[DFT (r2SCAN)] Ba2AlTaO6 (Fm-3m, #225): formation energy from the elements = -3.30 eV per atom
[DFT (PBEsol)] Ba7La6Mg16Au18Te13 (P4/mmm, #123): net magnetic moment μ = 0.00 μ_B/atom
[DFT (r2SCAN)] Tm3S4 (Cmmm, #65) (remark: 4f moments left out): net magnetic moment μ = 0.00 μ_B/atom
[DFT (r2SCAN)] Si2ON2 (Aea2), (011) surface (remark: may be polar): specific surface energy = 2.87 J/m2